| Crystal | System | Theory | Remark | Result |
|---|---|---|---|---|
| Sn4 adsorbed on clean wurtzite ZnO(101̄0) | lowest-energy geometry found, no chemical reaction with the support | HSE06+D3(BJ)//r2SCAN+rVV10 | the same calculation in r2SCAN+rVV10 missed its lab check; rests on an intact structure that is metastable against reacting with the surface | per-atom dissociation energy of the supported cluster into isolated adatoms 0.95 eV |
| Mg cluster of 3 atoms on β-Si₃N₄(101̄0) carrying 4.5 NH₂/nm² and 4.5 NH/nm² | lowest-energy geometry found, no chemical reaction with the support | r2SCAN+rVV10 | this method missed its lab check; the flat form isn't level | per-atom dissociation energy of the supported cluster into isolated adatoms 0.38 eV; energy to remove one atom from the cluster as an isolated adatom 0.86 eV; E_form per atom (vs. bulk metal) 1.08 eV; energy released per atom on forming the adsorbed cluster from free gas-phase atoms (positive if exothermic) 0.74 eV |
| W_3/Si(100)-(2×1) with each dimer capped by one OH and one H, all OH groups lying along one side of the row | putative global minimum, including any reaction with the surface | rev-vdW-DF2 | the same calculation in r2SCAN+rVV10 missed its lab check; may include a change of the surface itself; an atom lies within the surface; includes the cost of raising sunken adatoms to the surface; it reacts with the surface, and a lower structure may well be missing | per-atom dissociation energy of the supported cluster into isolated adatoms 0.56 eV |
| 3-atom Bi nucleus on a Pt(111) substrate | lowest-energy geometry found, no chemical reaction with the support | r2SCAN+rVV10 | this method missed its lab check; a larger cell may hold a lower, longer shape; the program warned about an electronic state | per-atom dissociation energy of the supported cluster into isolated adatoms -0.35 eV; energy to remove one atom from the cluster as an isolated adatom -0.61 eV; energy released per atom on forming the adsorbed cluster from free gas-phase atoms (positive if exothermic) 4.26 eV |
| supported cluster of 6 manganese atoms on bare β-Mo₂N(001) | lowest-energy geometry found, no chemical reaction with the support | r2SCAN+rVV10 | this method missed its lab check; rests on an intact structure that is metastable against reacting with the surface; the slab's magnetism may be an artefact | per-atom dissociation energy of the supported cluster into isolated adatoms 0.48 eV; energy to remove one atom from the cluster as an isolated adatom 0.66 eV; energy released per atom on forming the adsorbed cluster from free gas-phase atoms (positive if exothermic) 3.33 eV; splitting energy into 4-atom + 2-atom adsorbed clusters 0.88 eV; splitting energy into 3-atom + 3-atom adsorbed clusters 1.20 eV |
| Fe4 adsorbed on single-layer 1T-PtSe₂ | lowest-energy geometry found, no chemical reaction with the support | HSE06+D3(BJ)//r2SCAN+rVV10 | the same calculation in r2SCAN+rVV10 missed its lab check; rests on an intact structure that is metastable against reacting with the surface; the flat form isn't level | per-atom dissociation energy of the supported cluster into isolated adatoms 0.49 eV; energy released per atom on forming the adsorbed cluster from free gas-phase atoms (positive if exothermic) 2.08 eV |
| Nb_3 cluster supported on a WSe₂ monolayer | lowest-energy geometry found, no chemical reaction with the support | rev-vdW-DF2 | the same calculation in r2SCAN+rVV10 missed its lab check; the intact adatom is only metastable; a cluster changed between flat and heaped in this method | per-atom dissociation energy of the supported cluster into isolated adatoms 2.11 eV; energy to remove one atom from the cluster as an isolated adatom 3.59 eV |
| a 3-atom Bi cluster on Ru(0001), with a full layer of H in fcc hollows | lowest form found, unreacted with the surface | r2SCAN+rVV10 | this method missed its lab check; includes the adatoms' reaction with the surface's H | per-atom dissociation energy of the supported cluster into isolated adatoms -0.10 eV; energy to remove one atom from the cluster as an isolated adatom -0.20 eV |